r2SCAN run on GaP (F-43m), Cu_i at the P core of the Lomer edge dislocation, Burgers vector 1/2⟨110⟩, line along ⟨110⟩, glide plane (001), core structure: 5/7 ring, one defect per 15.4 Å of line (remark: not checked against measurements; the crystal between the cell's cores is strongly sheared) finished: ε(+1/0) − E_VBM in the bulk = 1.69 eV, ε(0/-1) − E_VBM in the bulk = 1.70 eV
r2SCAN run on C (Fd-3m), B interstitial at the Lomer dislocation, Burgers vector 1/2⟨110⟩, line along ⟨110⟩, glide plane (001), core structure: 5/7 ring, one defect per 10.1 Å of line (remark: not checked against measurements; the crystal between the cell's cores is strongly sheared) finished: charge transition level ε(0/-1) at the dislocation core, relative to the bulk VBM = 1.27 eV, charge transition level ε(-1/-2) at the dislocation core, relative to the bulk VBM = 3.20 eV, ε(+1/0) − E_VBM in the bulk = 0.69 eV, ε(0/-1) − E_VBM in the bulk = 1.94 eV
r2SCAN run on Si (Fd-3m), Cu_i at the Frank partial (vacancy type), Burgers vector 1/3⟨111⟩, line along ⟨110⟩, fault plane (111), core structure: 5/7 ring, with every atom fourfold, one defect per 15.4 Å of line (remark: not checked against measurements) finished: charge transition level ε(+1/0) at the dislocation core, relative to the bulk VBM = 0.35 eV, ε(+1/0) − E_VBM in the bulk = 0.66 eV
r2SCAN run on GaAs (F-43m), Li_i at the 30° As-core Shockley partial, Burgers vector 1/6⟨112⟩, line along ⟨110⟩, glide plane (111), core structure: glide set, with its core atoms paired along the line, one defect per 16.0 Å of line (remark: not checked against measurements; includes the potential of a charged line, which depends on the cell) finished: charge transition level ε(+1/-1) at the dislocation core, relative to the bulk VBM = 0.16 eV
r2SCAN run on SiC (P63mc), Mo on Si's site at the Si core of the basal 30° Shockley partial, 4H polytype, Burgers vector 1/3⟨1-100⟩, line along ⟨11-20⟩, glide plane (0001), core structure: glide set, with its core atoms paired along the line, one defect per 12.3 Å of line (remark: not checked against measurements) finished: charge transition level ε(+1/0) at the dislocation core, relative to the bulk VBM = 0.99 eV, charge transition level ε(0/-1) at the dislocation core, relative to the bulk VBM = 2.39 eV, ε(+2/+1) − E_VBM in the bulk = 0.33 eV, ε(+1/0) − E_VBM in the bulk = 0.88 eV
r2SCAN run on AlN (P63mc), Be substituting for Al at a mixed (a+c) threading dislocation, Burgers vector 1/3⟨11-23⟩, line along [0001], glide plane (1-100), lowest core structure found, one defect per 10.0 Å of line (remark: not checked against measurements) finished: charge transition level ε(0/-1) at the dislocation core, relative to the bulk VBM = 1.17 eV, ε(0/-1) − E_VBM in the bulk = 0.51 eV
r2SCAN run on InP (F-43m), missing phosphorus atom at the indium-terminated core of the 30° Shockley partial, Burgers vector 1/6⟨112⟩, line along ⟨110⟩, glide plane (111), core structure: glide set, with its core atoms paired along the line, one defect per 16.7 Å of line (remark: not checked against measurements; includes the potential of a charged line, which depends on the cell) finished: charge transition level ε(+1/-1) at the dislocation core, relative to the bulk VBM = 0.80 eV
r2SCAN run on AlAs (F-43m), Mn substituting for Al at the Al-core 60° perfect dislocation, Burgers vector 1/2⟨110⟩, line along ⟨110⟩, glide plane (111), core structure: glide set, with a 5/7 ring and a single period, one defect per 16.1 Å of line (remark: not checked against measurements; includes the potential of a charged line, which depends on the cell) finished: charge transition level ε(0/-1) at the dislocation core, relative to the bulk VBM = 1.03 eV